Calculated properties

## Ba6La2Ga4O15 [No. 9]
HSE06 results
calculated band gap Eg: 5.18 eV

## HfIrPdIn [No. 216]
HSE06 results
calculated band gap Eg: 0.00 eV

## Gd2MgCrO6 [No. 2]
HSE06 results
calculated band gap Eg: 2.55 eV

## Ti6Pd5Al [No. 71]
r2SCAN results
calculated band gap Eg: 0.00 eV